{"formula": "β-Ga2O3 (C2/m) with Ge on 4.17% of the Ga sites (1.6×10²¹ cm⁻³)", "case": "periodic array of neutral dopants, site beside 4 O, at the undoped r2SCAN lattice, site symmetry m, no spin-orbit coupling", "xc": "HSE06 on r2SCAN geometries", "remark": "not checked against measurements; another form is close in energy, and other methods may prefer it", "Fermi level relative to the conduction band minimum of the undoped host at the same electron concentration with a jellium background [eV]": 1.434}
{"formula": "P42/mnm SnO₂ containing 8.6×10²⁰ Sb atoms/cm³ in place of 3.12% of the Sn atoms", "case": "non-SOC calculation, ordered array of neutral impurities, host at its undoped r2SCAN lattice constants", "xc": "HSE06 on r2SCAN geometries", "remark": "not checked against measurements", "Fermi level relative to the conduction band minimum of the undoped host at the same electron concentration with a jellium background [eV]": 1.159}
{"formula": "InAs (F-43m) with Si on 1.56% of the In sites (2.8×10²⁰ cm⁻³)", "case": "periodic array of neutral dopants, at the undoped r2SCAN+rVV10 lattice, no spin-orbit coupling", "xc": "LAK on r2SCAN geometries", "remark": "not checked against measurements", "Fermi energy measured from the bottom of the conduction band for rigid filling of the undoped host bands with as many electrons [eV]": 1.073, "g(EF) of the undoped host in the rigid-band model at equal electron concentration [per eV per cm³]": 1.8e+21}
{"formula": "InGaZnO₄ (R3m) with [Ge_In] = 7.7×10²⁰ cm⁻³ (6.25% of all In sites)", "case": "crystal with separate Ga and Zn layers, neutral dopants in a periodic supercell, undoped r2SCAN lattice parameters, without SOC", "xc": "r2SCAN", "remark": "not checked against measurements", "Fermi energy measured from the bottom of the conduction band for rigid filling of the undoped host bands with as many electrons [eV]": 1.000, "g(EF) of the undoped host in the rigid-band model at equal electron concentration [per eV per cm³]": 1.5e+21}
{"formula": "InGaZnO₄ (R3m) with [Lu_Zn] = 7.7×10²⁰ cm⁻³ (6.25% of all Zn sites)", "case": "crystal with separate Ga and Zn layers, neutral dopants in a periodic supercell, undoped r2SCAN lattice parameters, without SOC", "xc": "LAK on r2SCAN geometries", "remark": "not checked against measurements", "Fermi energy measured from the bottom of the conduction band for rigid filling of the undoped host bands with as many electrons [eV]": 0.971, "g(EF) of the undoped host in the rigid-band model at equal electron concentration [per eV per cm³]": 1.5e+21}
{"formula": "ZnO:B (P63mc, [B] = 1.2×10²¹ cm⁻³, 2.78% of Zn sites)", "case": "non-SOC calculation, ordered array of neutral impurities, host at its undoped r2SCAN lattice constants", "xc": "HSE06 on r2SCAN geometries", "remark": "not checked against measurements", "Fermi energy measured from the bottom of the conduction band for rigid filling of the undoped host bands with as many electrons [eV]": 1.175, "g(EF) of the undoped host in the rigid-band model at equal electron concentration [per eV per cm³]": 1.9e+21}
{"formula": "zinc-blende SiC (3C, F-43m) with 3.12% Sb substitution on the C sublattice (1.5×10²¹ dopants/cm³)", "case": "non-SOC calculation, ordered array of neutral impurities, host at its undoped r2SCAN lattice constants", "xc": "TASK on r2SCAN geometries", "remark": "not checked against measurements", "Fermi energy measured from the bottom of the conduction band for rigid filling of the undoped host bands with as many electrons [eV]": 0.688, "g(EF) of the undoped host in the rigid-band model at equal electron concentration [per eV per cm³]": 3.7e+21}
{"formula": "In₂O₃ (cubic, Ia-3) with 6.25% Zr occupancy of the In sublattice (1.9×10²¹ cm⁻³)", "case": "periodic neutral impurity centers of point group 2, first coordination shell of 6 O, pristine r2SCAN lattice vectors, non-SOC calculation", "xc": "r2SCAN", "remark": "not checked against measurements; another form is close in energy, and other methods may prefer it", "Fermi energy measured from the bottom of the conduction band for rigid filling of the undoped host bands with as many electrons [eV]": 1.691, "g(EF) of the undoped host in the rigid-band model at equal electron concentration [per eV per cm³]": 2.4e+21}
{"formula": "ZnO:Hf (P63mc, [Hf] = 1.2×10²¹ cm⁻³, 2.78% of Zn sites)", "case": "non-SOC calculation, ordered array of neutral impurities, host at its undoped r2SCAN lattice constants", "xc": "r2SCAN", "remark": "not checked against measurements", "Fermi energy measured from the bottom of the conduction band for rigid filling of the undoped host bands with as many electrons [eV]": 1.677, "g(EF) of the undoped host in the rigid-band model at equal electron concentration [per eV per cm³]": 3.1e+21}
{"formula": "ZnO (P63mc) with Ge on 2.78% of the Zn sites (1.2×10²¹ cm⁻³)", "case": "periodic array of neutral dopants, at the undoped r2SCAN lattice, no spin-orbit coupling", "xc": "r2SCAN", "remark": "not checked against measurements", "Fermi level relative to the conduction band minimum of the undoped host at the same electron concentration with a jellium background [eV]": 1.691}
{"formula": "Si3Ge (P-4m2) with Sb on 6.25% of the Ge sites (7.5×10²⁰ cm⁻³)", "case": "ordered alloy, periodic array of neutral dopants, at the undoped r2SCAN lattice, no spin-orbit coupling", "xc": "HSE06 on r2SCAN geometries", "remark": "not checked against measurements; the sampled k-points may miss some valleys", "Fermi level relative to the conduction band minimum of the undoped host at the same electron concentration with a jellium background [eV]": 0.409}
{"formula": "GaAs (F-43m) with Te on 3.7% of the As sites (8.1×10²⁰ cm⁻³)", "case": "periodic array of neutral dopants, at the undoped r2SCAN lattice, no spin-orbit coupling", "xc": "HSE06 on r2SCAN geometries", "remark": "not checked against measurements", "Fermi energy measured from the bottom of the conduction band for rigid filling of the undoped host bands with as many electrons [eV]": 0.765, "g(EF) of the undoped host in the rigid-band model at equal electron concentration [per eV per cm³]": 5.6e+21}
{"formula": "SnO2 (P42/mnm) with Ta on 2.08% of the Sn sites (5.7×10²⁰ cm⁻³)", "case": "periodic array of neutral dopants, at the undoped r2SCAN lattice, no spin-orbit coupling", "xc": "r2SCAN", "remark": "not checked against measurements", "EF − E_CBM [eV]": 0.878}
{"formula": "SnO2 (P42/mnm) with Ta on 6.25% of the Sn sites (1.7×10²¹ cm⁻³)", "case": "periodic array of neutral dopants, at the undoped r2SCAN lattice, no spin-orbit coupling", "xc": "HSE06 on r2SCAN geometries", "remark": "not checked against measurements", "Fermi energy measured from the bottom of the conduction band for rigid filling of the undoped host bands with as many electrons [eV]": 1.620, "g(EF) of the undoped host in the rigid-band model at equal electron concentration [per eV per cm³]": 2.1e+21}
{"formula": "InGaZnO₄ (R3m) with [F_O] = 7.7×10²⁰ cm⁻³ (1.56% of all O sites)", "case": "crystal with Ga and Zn in separate layers, periodic array of neutral dopants, site beside 1 Ga and 3 Zn, at the undoped r2SCAN lattice, site symmetry 3m, no spin-orbit coupling", "xc": "r2SCAN", "remark": "not checked against measurements; another form is close in energy, and other methods may prefer it", "EF − E_CBM [eV]": 0.995}
{"formula": "InGaZnO4 (R3m) with Nb on 11.1% of the Ga sites (1.4×10²¹ cm⁻³)", "case": "crystal with Ga and Zn in separate layers, periodic array of neutral dopants, at the undoped r2SCAN lattice, site symmetry m, no spin-orbit coupling", "xc": "HSE06 on r2SCAN geometries", "remark": "not checked against measurements; another form is close in energy, and other methods may prefer it", "EF − E_CBM [eV]": 1.306}
{"formula": "SnO₂ (tetragonal, P42/mnm) with 4.17% P occupancy of the Sn site (1.1×10²¹ cm⁻³)", "case": "non-SOC calculation, ordered array of neutral impurities, host at its undoped r2SCAN lattice constants", "xc": "r2SCAN", "remark": "not checked against measurements", "EF − E_CBM [eV]": 1.318}
{"formula": "Si (Fd-3m) with Te on 3.12% of the Si sites (1.5×10²¹ cm⁻³)", "case": "periodic array of neutral dopants, at the undoped r2SCAN lattice, no spin-orbit coupling", "xc": "r2SCAN", "remark": "not checked against measurements", "Fermi level relative to the conduction band minimum of the undoped host at the same electron concentration with a jellium background [eV]": 0.523}
{"formula": "As-doped Si (Fd-3m, 9.2×10²⁰ cm⁻³, 1.85 at.% substitutional As)", "case": "non-SOC calculation, ordered array of neutral impurities, host at its undoped r2SCAN lattice constants", "xc": "r2SCAN", "remark": "not checked against measurements", "Fermi energy measured from the bottom of the conduction band for rigid filling of the undoped host bands with as many electrons [eV]": 0.260, "g(EF) of the undoped host in the rigid-band model at equal electron concentration [per eV per cm³]": 6.4e+21}
{"formula": "4H polytype of SiC (P6₃mc) in which phosphorus occupies 1.56% of the silicon sites (7.6×10²⁰ dopants per cm³)", "case": "uncharged dopants in a regular array, each on a quasi-cubic site next to 4 carbon atoms, r2SCAN lattice as before doping, 3m symmetry at the dopant, SOC ignored", "xc": "HSE06 on r2SCAN geometries", "remark": "not checked against measurements; another form is close in energy, and other methods may prefer it", "EF − E_CBM [eV]": 0.271}
{"formula": "ZnO (P63mc) with Ga on 1.39% of the Zn sites (5.9×10²⁰ cm⁻³)", "case": "periodic array of neutral dopants, at the undoped r2SCAN lattice, no spin-orbit coupling", "xc": "LAK on r2SCAN geometries", "remark": "not checked against measurements", "Fermi energy measured from the bottom of the conduction band for rigid filling of the undoped host bands with as many electrons [eV]": 0.835, "g(EF) of the undoped host in the rigid-band model at equal electron concentration [per eV per cm³]": 1.4e+21}
{"formula": "InGaZnO₄:Ge (R3m, 25% substitution on the Ga site, [Ge] = 3.1×10²¹ cm⁻³)", "case": "crystal with separate Ga and Zn layers, neutral dopants in a periodic supercell, undoped r2SCAN lattice parameters, without SOC", "xc": "r2SCAN", "remark": "not checked against measurements", "Fermi energy measured from the bottom of the conduction band for rigid filling of the undoped host bands with as many electrons [eV]": 1.979, "g(EF) of the undoped host in the rigid-band model at equal electron concentration [per eV per cm³]": 3.4e+21}
{"formula": "4H-SiC:As (P63mc, [As] = 1.3×10²¹ cm⁻³, 2.78% of C sites)", "case": "charge-neutral periodic doping, hexagonal site bonded to 4 silicon atoms, cell fixed to the undoped r2SCAN lattice, dopant site symmetry 3m, no spin-orbit interaction", "xc": "LAK on r2SCAN geometries", "remark": "not checked against measurements; another form is close in energy, and other methods may prefer it", "EF − E_CBM [eV]": 0.311}
{"formula": "InGaZnO₄:Hf (R3m, 11.1% substitution on the Zn site, [Hf] = 1.4×10²¹ cm⁻³)", "case": "crystal with separate Ga and Zn layers, neutral dopants in a periodic supercell, undoped r2SCAN lattice parameters, without SOC", "xc": "HSE06 on r2SCAN geometries", "remark": "not checked against measurements", "Fermi level relative to the conduction band minimum of the undoped host at the same electron concentration with a jellium background [eV]": 2.001}
{"formula": "Si (Fd-3m) with As on 0.781% of the Si sites (3.9×10²⁰ cm⁻³)", "case": "periodic array of neutral dopants, at the undoped r2SCAN lattice, no spin-orbit coupling", "xc": "r2SCAN", "remark": "not checked against measurements", "Fermi energy measured from the bottom of the conduction band for rigid filling of the undoped host bands with as many electrons [eV]": 0.163, "g(EF) of the undoped host in the rigid-band model at equal electron concentration [per eV per cm³]": 4.4e+21}
{"formula": "GaN (P63mc) with Si on 1.39% of the Ga sites (6.1×10²⁰ cm⁻³)", "case": "periodic array of neutral dopants, at the undoped r2SCAN lattice, no spin-orbit coupling", "xc": "r2SCAN", "remark": "not checked against measurements", "Fermi level relative to the conduction band minimum of the undoped host at the same electron concentration with a jellium background [eV]": 0.970}
{"formula": "InGaZnO₄:Ti (R3m, 11.1% substitution on the Ga site, [Ti] = 1.4×10²¹ cm⁻³)", "case": "crystal with separate Ga and Zn layers, neutral dopants in a periodic supercell, undoped r2SCAN lattice parameters, without SOC", "xc": "r2SCAN", "remark": "not checked against measurements", "Fermi energy measured from the bottom of the conduction band for rigid filling of the undoped host bands with as many electrons [eV]": 1.338, "g(EF) of the undoped host in the rigid-band model at equal electron concentration [per eV per cm³]": 2.1e+21}
{"formula": "InGaZnO₄ (R3m) with [Sn_In] = 7.7×10²⁰ cm⁻³ (6.25% of all In sites)", "case": "crystal with separate Ga and Zn layers, neutral dopants in a periodic supercell, undoped r2SCAN lattice parameters, without SOC", "xc": "TASK on r2SCAN geometries", "remark": "not checked against measurements", "Fermi energy measured from the bottom of the conduction band for rigid filling of the undoped host bands with as many electrons [eV]": 0.918, "g(EF) of the undoped host in the rigid-band model at equal electron concentration [per eV per cm³]": 1.5e+21}
{"formula": "As-substituted Si₃Ge (P-4m2, 2.08% of Si atoms replaced, dopant density 7.5×10²⁰ cm⁻³)", "case": "ordered alloy, periodic array of neutral dopants, site beside 2 Si and 2 Ge, at the undoped r2SCAN lattice, site symmetry mm2, no spin-orbit coupling", "xc": "LAK on r2SCAN geometries", "remark": "not checked against measurements; another form is close in energy, and other methods may prefer it", "Fermi energy measured from the bottom of the conduction band for rigid filling of the undoped host bands with as many electrons [eV]": 0.365, "g(EF) of the undoped host in the rigid-band model at equal electron concentration [per eV per cm³]": 4.4e+21}
{"formula": "ZnO:Ti (P63mc, [Ti] = 1.2×10²¹ cm⁻³, 2.78% of Zn sites)", "case": "non-SOC calculation, ordered array of neutral impurities, host at its undoped r2SCAN lattice constants", "xc": "LAK on r2SCAN geometries", "remark": "not checked against measurements", "EF − E_CBM [eV]": 1.571}
{"formula": "InGaZnO₄ (R3m) with [Ti_Ga] = 4.9×10²⁰ cm⁻³ (4% of all Ga sites)", "case": "crystal with separate Ga and Zn layers, neutral dopants in a periodic supercell, undoped r2SCAN lattice parameters, without SOC", "xc": "r2SCAN", "remark": "not checked against measurements", "EF − E_CBM [eV]": 0.771}
{"formula": "4H polytype of SiC (P6₃mc) in which phosphorus occupies 0.781% of the silicon sites (3.8×10²⁰ dopants per cm³)", "case": "uncharged dopants in a regular array, each on a quasi-cubic site next to 4 carbon atoms, r2SCAN lattice as before doping, 3m symmetry at the dopant, SOC ignored", "xc": "TASK on r2SCAN geometries", "remark": "not checked against measurements; another form is close in energy, and other methods may prefer it", "Fermi level relative to the conduction band minimum of the undoped host at the same electron concentration with a jellium background [eV]": 0.246}